compound, space group, method, remark, ΔEf [eV/atom]
strontium ruthenium tin oxide Sr2RuSnO6, P4/mmm, PBEsol, doubtful, -2.04